Calculated properties

| Formula | System | Method | Remark | Result |
|---|---|---|---|---|
| oxygen vacancy in amorphous In–Zn–O (In:Zn = 1:5) | structure 6, 150 atoms per cell | DFT-r2SCAN | a learned potential made the glass; not checked against measurements | long-range migration barrier from the deepest site (charge +2) 1.00 eV |
| a-In-Ga-Zn-O (In:Ga:Zn = 4:1:1) containing an H_i defect | structure 5, 174 atoms per cell | DFT-r2SCAN | a learned potential made the glass; the activation energy is too high, to judge by measurements | long-range migration barrier from the deepest site (charge +1) 1.30 eV |
| a-In-Ga-Zn-O (In:Ga:Zn = 2:3:1) containing an H_i defect | structure 1, 174 atoms per cell | DFT-r2SCAN | a learned potential made the glass; the activation energy is too high, to judge by measurements | long-range migration barrier from the deepest site (charge +1) 1.36 eV |
| an O vacancy in amorphous In-Ga-Zn oxide (In:Ga:Zn = 4:2:3) | mean over samples | DD-PBE0 | a learned potential made the glass; not checked against measurements | long-range migration barrier from the deepest site (charge +2) 1.48 eV |
| amorphous InGaZnO4 with an O vacancy, quenched at a rate of 3 K/ps | structure 1, 168 atoms per cell | DD-PBE0 | a learned potential made the glass; not checked against measurements; the highest saddle's energy is only estimated | long-range migration barrier from the deepest site (charge +2) 1.60 eV |
| interstitial H in amorphous In-Ga-Zn oxide (In:Ga:Zn = 1:1:2) | 162-atom sample no. 3 | DFT-r2SCAN | a learned potential made the glass; the activation energy is too high, to judge by measurements | long-range migration barrier from the deepest site (charge +1) 1.12 eV |
| amorphous indium zinc oxide (In:Zn = 1:2 in atomic ratio) with interstitial hydrogen | structure 6, 156 atoms per cell | HISS | a learned potential made the glass; the activation energy is too high, to judge by measurements; the highest saddle's energy is only estimated | long-range migration barrier from the deepest site (charge +1) 1.40 eV |
| interstitial H in amorphous In-Zn oxide (In:Zn = 5:1) | 174-atom sample no. 7 | DFT-HSE06 | a learned potential made the glass; the activation energy is too high, to judge by measurements | long-range migration barrier from the deepest site (charge +1) 1.35 eV |
| amorphous gallium zinc oxide (Ga:Zn = 5:1 in atomic ratio) with interstitial hydrogen | structure 7, 174 atoms per cell | DFT-r2SCAN | a learned potential made the glass; the activation energy is too high, to judge by measurements | long-range migration barrier from the deepest site (charge +1) 1.18 eV |
| amorphous indium gallium oxide (In:Ga = 3:1 in atomic ratio) with interstitial hydrogen | mean over samples | HSE06 (relaxed in HSE06) | a learned potential made the glass; the activation energy is too high, to judge by measurements | long-range migration barrier from the deepest site (charge +1) 1.30 eV |
| oxygen vacancy in amorphous Ga–Zn–O (Ga:Zn = 1:1) | structure 6, 162 atoms per cell | DFT-r2SCAN | a learned potential made the glass; not checked against measurements | long-range migration barrier from the deepest site (charge +2) 1.57 eV |
| amorphous indium gallium oxide (In:Ga = 1:2 in atomic ratio) with interstitial hydrogen | structure 2, 180 atoms per cell | DD-PBE0 | a learned potential made the glass; the activation energy is too high, to judge by measurements | long-range migration barrier from the deepest site (charge +1) 1.35 eV |